| crystal | space group | system | functional | result |
|---|---|---|---|---|
| hexagonal Ta3PbS6 | P6_3/mcm, #193 | neutral Ta vacancy defect (Vac_Ta) (site 2 of 2), 40 atoms/cell | r2SCAN+SOC | D(E) averaged from about 0.4 eV below to about 0.4 eV above E_F 0.308 states/eV per atom |
| monoclinic Ca3IrNi6B2 | C2/m, #12 | - | vdW-DF-cx | D(E) averaged from about 0.4 eV below to about 0.4 eV above E_F 0.540 states/eV per atom |
| cubic ErAuCu4 | F-43m, #216 | Er-site Y (Y_Er), site fraction 1/4 | DFT (PBEsol) | D(E) averaged from about 0.4 eV below to about 0.4 eV above E_F 1.016 states/eV per atom; spin polarization near the Fermi level -53.07 %; total magnetic moment per cell 7.457 Bohr magnetons; largest local spin magnetic moment μ_spin 2.602 Bohr magnetons |
| tetragonal PdNi7 | P4/mmm, #123 | Pd-site Au (Au_Pd), 25% Au-doped | BEEF-vdW | D(E) averaged from about 0.4 eV below to about 0.4 eV above E_F 1.451 states/eV per atom; spin polarization near the Fermi level -66.60 %; total magnetic moment per cell 17.79 Bohr magnetons; largest local spin magnetic moment μ_spin 0.661 Bohr magnetons |
| rhombohedral PdSe | R3m, #160 | neutral Se vacancy defect (Vac_Se), 30 atoms/cell | mBEEF | D(E) averaged from about 0.4 eV below to about 0.4 eV above E_F 0.467 states/eV per atom |
| hexagonal YRh3B2 | P6/mmm, #191 | B-site C (C_B), site fraction 1/12 | r2SCAN meta-GGA | D(E) averaged from about 0.4 eV below to about 0.4 eV above E_F 0.349 states/eV per atom |
| Hf4TiCrC4 | C2/m | neutral C vacancy (next to 1 Cr, 3 Hf and 2 Ti), 30-atom cell | DFT (PBEsol) | D(E) averaged from about 0.4 eV below to about 0.4 eV above E_F 0.659 states/eV per atom |
| rhombohedral Nb3W3Ga2 | R32, #155 | - | LAK | D(E) averaged from about 0.4 eV below to about 0.4 eV above E_F 0.847 states/eV per atom |
| tetragonal MgTiPt6 | P4/mmm, #123 | neutral Ti vacancy defect (Vac_Ti), 32 atoms/cell | r2SCAN+SOC | D(E) averaged from about 0.4 eV below to about 0.4 eV above E_F 0.706 states/eV per atom |
| hexagonal Hf2Co12P7 | P-6, #174 | - | DFT-LDA | D(E) averaged from about 0.4 eV below to about 0.4 eV above E_F 0.822 states/eV per atom; spin polarization near the Fermi level -12.62 %; largest local spin magnetic moment μ_spin 0.573 Bohr magnetons |
| rhombohedral Ca2Pd3Zn | R-3m, #166 | - | HSE06 hybrid DFT | D(E) averaged from about 0.4 eV below to about 0.4 eV above E_F 0.270 states/eV per atom |
| post-perovskite CaIrO3 | - | Ir-site Ga (Ga_Ir), site fraction 1/6 | r2SCAN meta-GGA | D(E) averaged from about 0.4 eV below to about 0.4 eV above E_F 0.477 states/eV per atom |
| cubic BaIrP | P2_13, #198 | neutral Xe interstitial (Xe_i), 48 atoms/cell | HISS | D(E) averaged from about 0.4 eV below to about 0.4 eV above E_F 0.204 states/eV per atom |
| Ti2RuRh | Fm-3m | - | r2SCAN+rVV10 | D(E) averaged from about 0.4 eV below to about 0.4 eV above E_F 0.883 states/eV per atom |
| RuTlOCl4 | - | neutral Ru vacancy in a sheet, 28-atom cell | DFT-LDA | D(E) averaged from about 0.4 eV below to about 0.4 eV above E_F 0.494 states/eV per atom |
| rhombohedral Ba3CaAu | R-3m, #166 | Ca-site Hf (Hf_Ca), site fraction 1/7 | r2SCAN meta-GGA | D(E) averaged from about 0.4 eV below to about 0.4 eV above E_F 1.419 states/eV per atom |